First-principles data

PBEsol predicts that the band of the O-H stretch of hydrogen-bonded OH bonded to Si (the lower in wavenumber of 2 such; one mode per cell) at the reacting site before the step (O)2Hf(NEtMe)2* + H2O → (O)2Hf(NEtMe)(OH)* + HNEtMe (earlier: Hf(NEtMe)4 binds at O-H and loses NEtMe as HNEtMe, then the grafted group loses NEtMe as HNEtMe to another O-H) on amorphous SiO2 with 4.1 OH per nm² (1.5 nm² cell) (remark: one small patch, and a learned potential made the glass) has a mean length of the stretching bonds of 0.997 Å.